{"formula": "single Ir adatom on monolayer MoSe₂", "xc": "r2SCAN+rVV10", "minimum adatom–Se distance in the ground-state adsorption geometry [Å]": 2.33, "elevation above the unadsorbed surface's outermost atom at the energetically lowest site [Å]": 1.14, "net Bader charge at the lowest-energy adsorption site [e]": -0.07, "magnitude of the adatom's Hirshfeld magnetic moment (spin only) at the lowest-energy site [Bohr magnetons]": 0.56}